Simulation summary

B2 TiZn was studied in HSE06, where its calculated band gap Eg equals 0.00 eV.